First-principles data

crystal & symmetry & system & functional & result \\
\hline
ScCoBN & #129 & (100) face, film thickness 8.2 Å & HSE06 & density of states N(E) averaged over approximately E$_{F}$ ± 0.2 eV 0.185 states/eV per atom \\
Hf$_{3}$SnSSe$_{7}$ & #156 & Sn$_\text{Hf}^{×}$ center (site 3 of 3), 36-site supercell, all Δμ = 0 relative to the elemental phases & rVV10 & defect formation energy 3.42 eV \\